KFeAlH6 (P312) by GGA-PBEsol → elastic stiffness coefficient c33 68.73 GPa, elastic stiffness coefficient c44 8.99 GPa, Poisson's ratio νH in the Hill approximation 0.305, longitudinal sound velocity vl (polycrystalline) 5.798 km s⁻¹, vt (polycrystal) 3.072 km s⁻¹, Debye temperature from elastic constants 471.0 K
KBiTi2O6 (R3) by HSE06 hybrid DFT → unit-cell parameter a 5.538 Å, cell length c 13.92 Å, theoretical density 5.927 g cm⁻³, mean nearest-neighbor separation 1.978 Å [experiment: K0.5Bi0.5TiO3 (alloy, tetragonal, P4mm): density = 5.77 g/cm³ (ceramic, 298 K, X-ray density, powder XRD Rietveld)]